DFT results

Crystal	Symmetry	System	Method	Remark	Result
MgBeZnTe3	P3m1	(11-20) surface, 8.5 Å film	HISS+SOC	-	computed Eg 3.10 eV
wurtz-stannite MgCu₂SiS₄	-	molybdenum-for-magnesium substitution, 1 in 4	GAM	-	net μ_spin per cell 1.999 μB; largest atomic spin magnetic moment 1.579 μB
Ca4 Mg1 S4 Te1	Immm, no. 71	-	DFT-r2SCAN	doubtful	electron band mass 0.42 m_e
Co4 Ge6 Zr1	I4̄2m, no. 121	(001)-oriented surface, 12.8 Å film	HISS	-	vacuum work function 5.27 eV